Simulation summary

Sr4Cl5F3 (P-43m, No. 215), cell parameters taken from Ca4Cl5F3 by DFT-r2SCAN (remark: doubtful) → directionally averaged hole effective mass (harmonic mean) 1.111 m_e
In4Ga2Se5S, 2D slab, strained +0.75% along both in-plane axes by DFT-PBEsol (remark: doubtful) → directionally averaged hole effective mass (harmonic mean) 2.700 m_e
ZnAl2O4 spinel (Fd-3m), -0.8% biaxial strain in the (001) plane by DFT-PBE (remark: doubtful: the differences between the cells may be largely numerical noise or rounding) → directionally averaged hole effective mass (harmonic mean) 0.890 m_e
LaInSeTe (R3m, No. 160) by DFT-PBEsol → directionally averaged hole effective mass (harmonic mean) 0.230 m_e
2H-copper indium oxide by DFT (LDA) → directionally averaged hole effective mass (harmonic mean) 2.612 m_e
GeBi4Te7 (P-3m1, No. 164) by LDA (VWN) → directionally averaged hole effective mass (harmonic mean) 0.084 m_e
Sc2In3AlN6 (Fmmm, No. 69), strained +2.25% in shear between [010] and [001] by DFT-r2SCAN (remark: doubtful: the k-points may have missed a band edge, or a crossing of bands) → directionally averaged hole effective mass (harmonic mean) 0.591 m_e
NbReS2Se2 (Cm, No. 8) by DFT (LDA) → directionally averaged hole effective mass (harmonic mean) 0.770 m_e
ordered Mg0.5Zn0.5O (P3m1, No. 156), +1.5% strain applied along the [0001] axis by PBE+D3 → directionally averaged hole effective mass (harmonic mean) 1.030 m_e
Sc2InB2N5 (R-3m, No. 166) by DFT-PBE → directionally averaged hole effective mass (harmonic mean) 0.606 m_e
ordered Cs0.5Na0.5F (R-3m, No. 166), (0001) in-plane biaxial strain of +0.5% by DFT-PBE (remark: doubtful) → directionally averaged hole effective mass (harmonic mean) 2.323 m_e
Na2Be3S4 (P-6m2), -1.2% biaxial strain in the (0001) plane by DFT-PBE (remark: doubtful) → directionally averaged hole effective mass (harmonic mean) 0.704 m_e
PdZnP4 (Pc, No. 7) by DFT-PBEsol → directionally averaged hole effective mass (harmonic mean) 0.741 m_e
MgZn3O4 (Pmm2) by DFT-PBE (remark: doubtful) → directionally averaged hole effective mass (harmonic mean) 0.625 m_e
In3P2As (Pmm2, No. 25), (001) in-plane biaxial strain of -1% by DFT-PBEsol (remark: doubtful: the gap is so narrow that the bands may be inverted) → directionally averaged hole effective mass (harmonic mean) 0.053 m_e
KO3Br (R3m), +1.5% shear strain between [0001] and [11-20] by DFT-PBEsol → directionally averaged hole effective mass (harmonic mean) 1.356 m_e, strain energy E_s 0.242 meV atom⁻¹, tangential stress 0.244 GPa